Computed values

Sr3GeO5 (P4/ncc), arsenic at the germanium position (As_Ge) by r2SCAN with HSE06 band edges → (+/-) thermodynamic transition level above the valence band edge 3.16 eV, (+/-) thermodynamic transition level below the conduction band edge 1.47 eV
cubic zinc monoselenide, aluminum–chlorine complex (Al_Zn–Cl_Se) by DFT-r2SCAN (remark: the host may rearrange around Al_Zn–Cl_Se(0)) → (2+/0) thermodynamic transition level above the valence band edge 1.67 eV
K3PaSn2S6 (C2/m), In on Sn's site by DFT-HSE06 (remark: further charges may be stable) → (+/-) thermodynamic transition level above the valence band edge 1.04 eV, (+/-) thermodynamic transition level below the conduction band edge 1.02 eV
Zn2AlO2N (Cmc21), Li on Zn's site by DFT-HSE06 (remark: further charges may be stable) → (0/-) thermodynamic transition level above the valence band edge 1.39 eV, (0/-) thermodynamic transition level below the conduction band edge 1.92 eV
Sr2CaBN3 (P4/mmm), La on Sr's site by r2SCAN with HSE06 band edges → (+/0) thermodynamic transition level above the valence band edge 1.70 eV, (+/0) thermodynamic transition level below the conduction band edge 0.00 eV
hafnium zirconate (Pc), hafnium–oxygen divacancy (V_Hf–V_O), ordered alloy structure by PBE0 (remark: the host may rearrange around v_Hf–v_O(+1); the host may rearrange around v_Hf–v_O(0)) → (+/0) thermodynamic transition level above the valence band edge 1.83 eV
β-trisilicon tetranitride, magnesium–magnesium complex (Mg_Si–Mg_Si) by DFT-r2SCAN (remark: Mg_Si–Mg_Si(-4) may not be converged) → (3-/4-) thermodynamic transition level above the valence band edge 2.61 eV
monoclinic zirconium(IV) oxide, nitrogen–silicon complex (N_O–Si_Zr) by DFT-HSE06 (remark: the host may rearrange around N_O–Si_Zr(+7); N_O–Si_Zr(+7) may not be converged; N_O–Si_Zr(+5) can rearrange into a lower defect; N_O–Si_Zr(+5) may not be converged) → (7+/5+) thermodynamic transition level above the valence band edge 0.49 eV, (7+/5+) thermodynamic transition level below the conduction band edge 4.72 eV
Si2ON2 (Cmc21), Hf on Si's site by DD-RSH-CAM → (+/0) thermodynamic transition level above the valence band edge 0.97 eV, (+/0) thermodynamic transition level below the conduction band edge 7.16 eV, (0/2-) thermodynamic transition level above the valence band edge 6.71 eV, (0/2-) thermodynamic transition level below the conduction band edge 1.42 eV, (2-/3-) thermodynamic transition level above the valence band edge 8.11 eV, (2-/3-) thermodynamic transition level below the conduction band edge 0.02 eV
P2N6H10S (P2_1/c), fluorine at the sulfur position (F_S) by DFT-HSE06 → (+/-) thermodynamic transition level above the valence band edge 3.03 eV, (+/-) thermodynamic transition level below the conduction band edge 2.62 eV
IrS2 (Pnma), As on S's site, site 4c at 0.26 0.25 0.68 by DD-RSH-CAM → (0/-) thermodynamic transition level above the valence band edge 0.05 eV, (0/-) thermodynamic transition level below the conduction band edge 0.92 eV
tellurium pentoxide (P2_1), oxygen vacancy (V_O), site at 0.17 0.58 0.79, multiplicity 2, Wyckoff letter a by DD-RSH-CAM (remark: further charges may be stable) → (2+/0) thermodynamic transition level above the valence band edge 1.98 eV, (2+/0) thermodynamic transition level below the conduction band edge 2.30 eV, (0/-) thermodynamic transition level above the valence band edge 2.88 eV, (0/-) thermodynamic transition level below the conduction band edge 1.39 eV, (-/2-) thermodynamic transition level above the valence band edge 3.97 eV, (-/2-) thermodynamic transition level below the conduction band edge 0.30 eV